When a gallium–gallium defect pair (Ga<sub>Si</sub>–Ga<sub>Si</sub>) in 4H-SiC (4H polytype, charge -1, spin 1/2, on the hexagonal site of Si and the hexagonal site of Si, about Cs symmetry, nucleus: Ga with 4 C at 1.98 to 2.03 Å, part of the defect, 2.01 Å from the atom with the most spin, mean of 2 alike) is calculated with DD-PBE0 on HSE06 geometries (remark: the isotropic part lacks core polarization), the isotropic ⁶⁹Ga hyperfine coupling a is -98.9 MHz and the axial ⁶⁹Ga hyperfine coupling b (A∥ = a + 2b) is 22.7 MHz. We ran HSE06 on an iron–zirconium defect pair (Fe<sub>Ga</sub>–Zr<sub>Ga</sub>) in monoclinic Ga<sub>2</sub>O<sub>3</sub> (charge +1, spin 5/2, on the Ga site with 6 O at a mean 2.00 Å and the Ga site with 6 O at a mean 2.00 Å, about C1 symmetry, nucleus: Ga with 4 O at 1.83 to 1.86 Å, 3.29 Å from the atom with the most spin) (remark: the isotropic part lacks core polarization) and found that its isotropic ⁶⁹Ga hyperfine coupling a is 5.39 MHz and its axial ⁶⁹Ga hyperfine coupling b (A∥ = a + 2b) is 0.83 MHz. When a lithium–zinc defect pair (Li<sub>Ga</sub>–Zn<sub>Ga</sub>) in hexagonal GaN (charge -1, spin 1, about Cs symmetry, nucleus: Ga with 4 N at 1.92 to 1.95 Å, 1.95 Å from the atom with the most spin) is calculated with DD-PBE0 on HSE06 geometries (remark: the isotropic part lacks core polarization), the isotropic ⁶⁹Ga hyperfine coupling a is -46.2 MHz and the axial ⁶⁹Ga hyperfine coupling b (A∥ = a + 2b) is 1.22 MHz. When a nitrogen–vacancy defect pair (N<sub>P</sub>–V<sub>P</sub>) in 3C-GaP (charge 0, spin 1/2, about C1 symmetry, nucleus: Ga with 3 P at 2.38 to 2.48 Å, 3.94 Å from the atom with the most spin) is calculated with DD-PBE0 on HSE06 geometries (remark: this charge is never the stable one; the isotropic part lacks core polarization), the isotropic ⁶⁹Ga hyperfine coupling a is 479 MHz and the axial ⁶⁹Ga hyperfine coupling b (A∥ = a + 2b) is 13.0 MHz. When a vacancy of O in InGaZnO4 in P2/m (Ga and Zn ordered in rows, charge +1, spin 1/2, on the O site with 3 In and 1 Zn at a mean 2.12 Å, about Cs symmetry, nucleus: Ga with 5 O at 1.86 to 2.13 Å, 3.59 Å from the atom with the most spin, mean of 2 alike) is calculated with PBEsol on HSE06 geometries (remark: this charge is never the stable one; the isotropic part lacks core polarization), the isotropic ⁶⁹Ga hyperfine coupling a is 72.7 MHz and the axial ⁶⁹Ga hyperfine coupling b (A∥ = a + 2b) is 1.18 MHz. We ran PBEsol on HSE06 geometries on a gallium–tungsten defect pair (Ga<sub>Hf</sub>–W<sub>Hf</sub>) in ordered Hf<sub>0.5</sub>Zr<sub>0.5</sub>O<sub>2</sub> in Pc, monoclinic (polar orthorhombic phase, Hf and Zr in alternate (001) planes, charge -1, spin 1, about C1 symmetry, nucleus: Ga with 5 O at 1.94 to 2.09 Å, part of the defect, 3.65 Å from the atom with the most spin) (remark: the isotropic part lacks core polarization) and found that its isotropic ⁶⁹Ga hyperfine coupling a is 76.9 MHz and its axial ⁶⁹Ga hyperfine coupling b (A∥ = a + 2b) is 1.17 MHz. We ran DD-PBE0 on HSE06 geometries on Ga on Al's site next to Ti on Al's site in wurtzite AlN in P63mc (charge 0, spin 1/2, about C1 symmetry, nucleus: Ga with 4 N at 1.93 to 1.96 Å, part of the defect, 3.19 Å from the atom with the most spin) (remark: the isotropic part lacks core polarization) and found that its isotropic ⁶⁹Ga hyperfine coupling a is 56.7 MHz and its axial ⁶⁹Ga hyperfine coupling b (A∥ = a + 2b) is 3.10 MHz. We ran DD-PBE0 on HSE06 geometries on a gallium–zirconium defect pair (Ga<sub>Al</sub>–Zr<sub>Al</sub>) in corundum (Al<sub>2</sub>O<sub>3</sub>) (charge 0, spin 1/2, about C1 symmetry, nucleus: Ga with 6 O at 1.89 to 2.08 Å, part of the defect, 2.85 Å from the atom with the most spin) (remark: this charge is never the stable one; the isotropic part lacks core polarization) and found that its isotropic ⁶⁹Ga hyperfine coupling a is -8.66 MHz and its axial ⁶⁹Ga hyperfine coupling b (A∥ = a + 2b) is 0.84 MHz. When a beryllium–vacancy defect pair (Be<sub>Ga</sub>–V<sub>As</sub>) in zinc-blende GaAs in F-43m, cubic (charge +1, spin 1/2, about Cs symmetry, nucleus: Ga with 3 As at 2.45 to 2.46 Å, with the most spin) is calculated with PBEsol on HSE06 geometries (remark: this charge is never the stable one; the isotropic part lacks core polarization), the isotropic ⁶⁹Ga hyperfine coupling a is 640 MHz and the axial ⁶⁹Ga hyperfine coupling b (A∥ = a + 2b) is 59.4 MHz.